Simulation summary

| crystal | space group | system | theory | remark | energy relative to the R-3 order with 57% unlike pairs [meV/atom] |
|---|---|---|---|---|---|
| CdNiLa₂O₆ | R3 | R3 ordering, 43% unlike pairs | PBE0 | doubtful: it includes the strain energy of another functional's geometry | 79.97 |